Calculated properties

ωB97M-V//ωB97X-D3(BJ) predicts that gaseous Nb(O)H3 (name: trihydridooxoniobium) has a Nb 4d share of the extra electron's orbital in the relaxed anion of 84 %, a H 1s share of the extra electron's orbital in the relaxed anion of 7 %, a share of the extra electron's orbital in the relaxed anion that lies outside the free atoms' occupied shells of 4 % and a root-mean-square radius of the extra electron's orbital in the relaxed anion of 1.5 Å.

ωB97M-V//ωB97X-D3(BJ) gives gaseous NbH3 (name: niobium trihydride) a Nb 4d share of the extra electron's orbital in the relaxed anion of 73 %, a Nb 5s share of the extra electron's orbital in the relaxed anion of 23 %, a share of the extra electron's orbital in the relaxed anion that lies outside the free atoms' occupied shells of 4 % and a root-mean-square radius of the extra electron's orbital in the relaxed anion of 1.7 Å.

ωB97M-V//ωB97X-D3(BJ) predicts that gaseous NbOF3 (name: trifluorooxoniobium) has a Nb 4d share of the extra electron's orbital in the relaxed anion of 62 %, a Nb 5s share of the extra electron's orbital in the relaxed anion of 15 %, a F 2p share of the extra electron's orbital in the relaxed anion of 10 %, a O 2p share of the extra electron's orbital in the relaxed anion of 7 %, a share of the extra electron's orbital in the relaxed anion that lies outside the free atoms' occupied shells of 6 % and a root-mean-square radius of the extra electron's orbital in the relaxed anion of 1.5 Å.

ωB97M-V//ωB97X-D3(BJ) gives gaseous NbI2 (name: niobium diiodide) a Nb 4d share of the extra electron's orbital in the relaxed anion of 78 %, a I 5p share of the extra electron's orbital in the relaxed anion of 18 %, a share of the extra electron's orbital in the relaxed anion that lies outside the free atoms' occupied shells of 4 % and a root-mean-square radius of the extra electron's orbital in the relaxed anion of 1.8 Å.